Ga4Pt4La3 in C2/m, nickel-for-platinum substitution (6-fold site), 1 in 12 / HSE06 (remark: doubtful: it includes the strain energy of another functional's geometry) / substitution energy E_sub: 1.6 eV
In6P5As in C2, (100) slab, 12.5 Å film / GGA-PBEsol / VBM depth below vacuum: 5.1 eV